Pd_1 on Ru(0001) by r2SCAN+rVV10 (remark: the program warned about an electronic state) -> distance to the closest Ru atom at the transition state for the easiest surface hop 2.52 Å, adatom height at the transition state of the easiest hop, relative to the clean surface's outermost atom 2.08 Å, Bader charge at the transition state of the lowest-barrier hop -0.15 e, abs(ms) of the adatom from Hirshfeld partitioning, saddle point of the lowest-barrier hop 0.00 μ_B